Calculated properties

MACE-MPA-0 (machine-learned potential) gives Ga-site Pb (PbGa) in ZnGaInO₄ (R3m) (sublattice concentration 1/4) a substitution energy of 3.53 eV. PBE gives CuPt-ordered In₀.₅Al₀.₅P (112̄0) (slab thickness = 6.1 Å) an ionization potential of 5.45 eV.